## C7H5Br2NO2 (P-1), -3% uniaxial strain along [001]
r2SCAN+rVV10 results
hole mass (harmonic mean over directions): 2.704 m_e
energy relative to the unstrained cell: 0.263 meV/atom
uniaxial stress, positive in tension: -0.316 GPa

## C6H11NO2 (Pna21, No. 33), under 8 GPa
rVV10 results
remark: doubtful
hole mass (harmonic mean over directions): 1.691 m_e

## Mo2O2ICl7 (P1, No. 1)
HLE17 results
remark: doubtful
hole mass (harmonic mean over directions): 3.511 m_e

## HgYCsSe3 (Cmcm, No. 63), uniaxial ε_[010] = +1.5%, ε⊥ = 0
PBEsol results
hole mass (harmonic mean over directions): 0.395 m_e
energy relative to the unstrained cell: 0.610 meV/atom
uniaxial stress, positive in tension: 0.470 GPa